{"formula": "Ba3Ge4Se", "sg": "I4/mcm", "xc": "DFT (r2SCAN)", "net moment [μB/atom]": 0.00}
{"formula": "CaGaAlO4", "sg": "Imma", "xc": "DFT (r2SCAN)", "net moment [μB/atom]": 0.00}
{"formula": "GaN3NaTa", "sg": "P6_3mc, no. 186", "xc": "DFT (r2SCAN)", "net moment [μB/atom]": 0.00}
{"formula": "CsNbTeO6", "sg": "P4122", "xc": "DFT (r2SCAN)", "net moment [μB/atom]": 0.00}
{"formula": "AlMgScSe4", "sg": "Imma, no. 74", "xc": "DFT (r2SCAN)", "net moment [μB/atom]": 0.00}
{"formula": "Al5In2N4", "sg": "P3m1, no. 156", "xc": "DFT (r2SCAN)", "net moment [μB/atom]": 0.00}
{"formula": "GaNaSe2", "sg": "Pna2_1, no. 33", "xc": "r2SCAN+rVV10", "net moment [μB/atom]": 0.00}
{"formula": "As2Mg4Te", "sg": "Fd-3m, no. 227", "xc": "r2SCAN+rVV10", "net moment [μB/atom]": 0.00}